Simulation summary

Q: What does DFT (r2SCAN) give for monoclinic Fe3GaNi6 (P2_1/m, monoclinic)?
A: The free-carrier plasma frequency is 4.71 eV, the rms electron group velocity at EF is 4.06 ×10⁵ m/s, the bulk resistivity × electron mean free path is 12.8 ×10⁻¹⁶ Ω m², the smallest intraband plasma frequency is 4.46 eV, the highest plasma frequency ωp in any direction is 4.90 eV and the resistivity–mean free path product along the best axis is 9.44 ×10⁻¹⁶ Ω m².

Q: What does DFT (r2SCAN) give for orthorhombic Ge3SnSr3 (Cmcm, orthorhombic)?
A: The formation energy from the elements is -0.6 eV per atom.

Task: estimate the r2SCAN+U+rVV10 result for KTi2Br8 (P-1).
Answer: net magnetic moment μ 0.0 μ_B/atom

Q: What does DFT (r2SCAN) give for Ca3MgPd2 (Immm)?
A: The modulus of rigidity is 19.0 GPa, the Young's modulus (Y) is 49.7 GPa, the Poisson's ratio (μ) is 0.31, the density is 3.93 g/cm^3, the B is 43.1 GPa and the universal elastic anisotropy (AU) is 0.68.